Computed values

1. alpha-Si3N4 in P31c, Pb on Si's site, on the 6c site with 4 N neighbours at a mean 1.74 Å: HSE06 (remark: a further charge may be stable) max. stable charge state q 0.00 e, minimum stable charge state -2 e
2. bare amorphous InGaZnO4, Al atom (bonded to O and 2 C, and to O of the surface) of intact adsorbed AlMe2(OiPr), coverage 0.86 per nm²: r2SCAN+rVV10 (remark: one small patch, and a learned potential made the glass) aluminum–oxygen bond length 1.86 angstrom, aluminum–carbon bond length 1.96 angstrom, interatomic distance of the Al-O bond (adsorbate to substrate) 1.83 angstrom, height above the topmost non-hydrogen atom of the adsorbate-free surface 1.1 angstrom